Task: estimate the r²SCAN result for the 96 O atoms in underdense amorphous InGaZnO4 of density 4.75 g/cm³ (defect-free quenched configuration #1) (remark: not checked against measurements; a learned potential made the glass).
Answer: average initial-state chemical shift in O 1s binding energy for the 11 atoms coordinated to 1 In and 2 Ga, with respect to the mean over all oxygen atoms 0.25 eV, average initial-state O 1s binding energy shift of the 18 atoms coordinated by 1 In, 1 Ga and 1 Zn relative to the overall O average -0.15 eV, average initial-state O 1s binding energy shift of the 6 atoms coordinated by 1 In, 1 Ga and 2 Zn relative to the overall O average 0.13 eV and average initial-state chemical shift in O 1s binding energy for the 5 atoms coordinated to 1 In and 2 Zn, with respect to the mean over all oxygen atoms -0.35 eV